Simulation summary

crystal, space group, case, theory, mean radial shift ⟨Δr⟩ of the defect's first neighbours (negative if inward) [Å], maximum host-atom displacement [Å]
MnAu3 intermetallic, Fmmm, "neutral Mn_Au center (site 3 of 3), cell size N_atoms = 32", PBEsol, -0.035, 0.080
Pd2Ni2AgIn5 intermetallic, P3m1, "neutral V_Ni center (site 2 of 2), cell size N_atoms = 30", r²SCAN, 0.005, 0.128
Ag12InSn3 intermetallic, P4/mmm, "neutral V_Sn center (site 2 of 2), cell size N_atoms = 32", r²SCAN, -0.051, 0.122
Ca2Cu3Ga intermetallic, P63/mmc, "neutral Ca_Ga center, cell size N_atoms = 36", r²SCAN, 0.160, 0.161